Calculated properties

With HSE06, we obtain for Ta$_4$Ru$_2$NiAl$_9$ (space group P4mm) a lowest Γ-point phonon frequency excluding acoustic modes (imaginary reported as negative) of 56.05 cm^-1.